Calculated properties

Calculations on rhombohedral HfScN$_2$ (No. 166) (wavelength: 633, thickness: 10) with r²SCAN yield a least plasma energy over polarisations of 6.73 eV, a ratio of the second-greatest to the greatest of the three principal plasma energies of 0.98, a width of the clear window above the lowest plasmon of 0.49 eV, a reflectance at 633 nm of 90 %, a plasmonic quality −ε1/ε2 at 633 nm of 7.03 and a lightness L* of 89.
With r²SCAN, we obtain for CaZr3N4 (Pm-3m) a least plasma energy over polarisations of 6.17 eV, a ratio of the second-greatest to the greatest of the three principal plasma energies of 1, a share of sunlight that a flat surface absorbs of 38 %, a transmittance of daylight through a film 200 nm thick of 10 %, a plasmonic quality −ε1/ε2 at 555 nm of 0.06 and a reflectance at 555 nm of 19 %.
With r²SCAN+rVV10, we obtain for trigonal Zr$_2$SrN$_3$ (No. 164) a least plasma energy over polarisations of 3.44 eV, a ratio of the second-greatest to the greatest of the three principal plasma energies of 1, a share of sunlight that a flat surface absorbs of 53 %, a transmittance of daylight through a film 10 nm thick of 86 %, a plasmonic quality −ε1/ε2 at 1064 nm of 2.51 and a reflectance at 1064 nm of 82 %.
With r²SCAN, we obtain for orthorhombic La$_3$PS$_2$ (No. 71) a least plasma energy over polarisations of 4.49 eV, a ratio of the second-greatest to the greatest of the three principal plasma energies of 0.94, a share of sunlight that a flat surface absorbs of 50 %, a transmittance of daylight through a film 10 nm thick of 79 %, a plasmonic quality −ε1/ε2 at 633 nm of 0.00 and a reflectance at 633 nm of 6 %.
Calculations on orthorhombic Bi$_6$Nd$_{14}$O$_{15}$ (No. 38) with r²SCAN yield a least plasma energy over polarisations of 0.00 eV, a ratio of the second-greatest to the greatest of the three principal plasma energies of 0.98, a share of sunlight that a flat surface absorbs of 52 %, a transmittance of daylight through a film 10 nm thick of 94 %, a plasmonic quality −ε1/ε2 at 633 nm of 0.00 and a reflectance at 633 nm of 46 %.
With GGA-PBEsol, we obtain for L10 IrTa (wavelength: 1000, thickness: 10) a least plasma energy over polarisations of 7.62 eV, a ratio of the second-greatest to the greatest of the three principal plasma energies of 1, a reflectance at 1000 nm of 84 %, a plasmonic quality −ε1/ε2 at 1000 nm of 2.20, a lightness L* of 78 and a redness a* of -2.
With GGA-PBEsol, we obtain for Hf7C5Cl4 (P-3m1) (wavelength: 555, thickness: 200) a least plasma energy over polarisations of 0.22 eV, a ratio of the second-greatest to the greatest of the three principal plasma energies of 1, a width of the clear window above the lowest plasmon of 0.00 eV, a reflectance at 555 nm of 27 %, a plasmonic quality −ε1/ε2 at 555 nm of 0.00 and a lightness L* of 60.
Calculations on Na2TaN2 (R-3m) with r²SCAN+rVV10 yield a least plasma energy over polarisations of 1.04 eV, a ratio of the second-greatest to the greatest of the three principal plasma energies of 1, a share of sunlight that a flat surface absorbs of 67 %, a transmittance of daylight through a film 10 nm thick of 72 %, a plasmonic quality −ε1/ε2 at 1064 nm of 0.71 and a reflectance at 1064 nm of 54 %.